DFT results

Q: What does LDA give for CoAg3Cu2 in P4mm (at 1.5 GPa)?
A: The net magnetic moment is 0.25 μB per atom.

Task: estimate the LDA result for W3Fe in R-3m.
Answer: net magnetic moment 0.49 μB per atom

Task: estimate the WC result for a 2D sheet of BiVBr6 (+1% uniaxial strain along a shortest lattice vector).
Answer: net magnetic moment 0.25 μB per atom

Q: What does PBE give for cobalt orthosilicate in Fd-3m?
A: The net magnetic moment is 0.86 μB per atom.

Q: What does WC give for Pb2SnRuO6 in P4/mmm (remark: doubtful)?
A: The net magnetic moment is 0.12 μB per atom.

Task: estimate the PBE+rVV10L result for B2 MnNi in Pm-3m (+1.2% biaxial strain in the (110) plane) (remark: not the ground state).
Answer: net magnetic moment 0.00 μB per atom

Q: What does r2SCAN give for Li2WNi3O8 in P63mc?
A: The net magnetic moment is 0.29 μB per atom.

Task: estimate the PBE result for SrNi2AuIn3 in Pmmn.
Answer: net magnetic moment 0.00 μB per atom

Q: What does SCAN give for HfCoPtSi2 in Cmme?
A: The net magnetic moment is 0.18 μB per atom.

Q: What does PBE+U give for Fe3TeO6 in R-3?
A: The net magnetic moment is 0.00 μB per atom.

Q: What does r²SCAN+rVV10 give for LiNbO3-type manganese metastannate?
A: The net magnetic moment is 0.00 μB per atom.

Task: estimate the PBEsol result for MgNiTi2O6 in R3 (+2% biaxial strain in the (0001) plane).
Answer: net magnetic moment 0.20 μB per atom

Q: What does LDA give for ZnMnSeTe in R-3m (spins ferromagnetic)?
A: The net magnetic moment is 0.85 μB per atom.

Q: What does LDA give for MnCo2 in Fd-3m?
A: The net magnetic moment is 1.90 μB per atom.

Q: What does PBE give for Li2NiMn3O8 in R-3m (+0.5% biaxial strain in the (0001) plane) (remark: not the ground state)?
A: The net magnetic moment is 0.79 μB per atom.
When unstrained LiNi0.5Mn1.5O4 (alloy, spinel) is measured, the saturation moment per atom is 0.469 μB (4.2 K).

Q: What does PBE give for MnFe3Co2Ni2 in Fmmm (+2% biaxial strain in the (001) plane) (remark: doubtful)?
A: The net magnetic moment is 2.06 μB per atom.